| Compound | Symmetry | Method | Result |
|---|---|---|---|
| damiaoite (In2Pt) | - | DFT-LDA | density of states within about 0.2 eV of the Fermi energy 0.370 states/eV per atom; Fermi-surface average of vF 11.59 10⁵ m/s |
| AuBa2 | No. 64 | DFT (PBEsol) | density of states within about 0.2 eV of the Fermi energy 0.840 states/eV per atom |